Computed values

Within TM, Ag10InSn (C2/m) (-1.5% biaxial strain in the (001) plane) is found to have a density of states N(E) averaged over approximately E_F ± 0.4 eV of 0.295 states/eV per atom.

Al3In2NiY3 (P-62m) was studied in HSE06 (remark: doubtful: it includes the strain energy of another functional's geometry), where its ΔH_f equals -0.63 eV/atom.

Within PBEsol, BaCu2P4 (Fddd) (remark: doubtful: the gap is so narrow that the bands may be crossed or inverted) is found to have a calculated VBM–CBM gap of 0.04 eV.

CoNbTa (Imma) (at the lattice parameters of NbTaV) was studied in WC, where its calculated VBM–CBM gap equals 0.00 eV.